| Crystal | Symmetry | Method | Remark | Net magnetic moment [μB/atom] |
|---|---|---|---|---|
| monoclinic Ta$_{3}$Zr$_{6}$Na$_{2}$C$_{6}$O$_{6}$ | C2/m | r2SCAN meta-GGA | - | 0.00 |
| hexagonal Be$_{8}$BCl$_{3}$F$_{16}$ | P6/m | r2SCAN meta-GGA | - | 0.00 |
| tetragonal Sr$_{2}$O$_{3}$ | I4$_{1}$/amd | HSE06 hybrid DFT | - | 0.00 |
| triclinic Zr$_{3}$Ca$_{2}$O$_{8}$ | P$\bar{1}$ | LAK | - | 0.00 |
| monoclinic Ti$_{16}$Fe$_{12}$CuCa$_{3}$O$_{48}$ | Cm | r²SCAN+U | the magnetic order is undecided | 0.49 |
| tetragonal PbNi$_{6}$Co | P4/nmm | r2SCAN meta-GGA | the magnetic order is undecided | 0.72 |
| KZn(NH2)2F | Cmcm | HSE06 hybrid DFT | - | 0.00 |
| orthorhombic TaHfAlO$_{6}$ | Pbcn | r2SCAN meta-GGA | - | 0.00 |
| tetragonal W$_{2}$Ta$_{2}$As | I4/mmm | r2SCAN meta-GGA | - | 0.00 |
| rhombohedral In$_{3}$ScO$_{6}$ | R$\bar{3}$ | r²SCANh | - | 0.00 |
| rhombohedral Hf$_{5}$Rb$_{4}$O$_{12}$ | R$\bar{3}$ | r²SCAN+rVV10 | - | 0.00 |
| rhombohedral V$_{3}$TiAl$_{2}$O$_{8}$ | R$\bar{3}$m | r2SCAN meta-GGA | the magnetic order is undecided | 0.11 |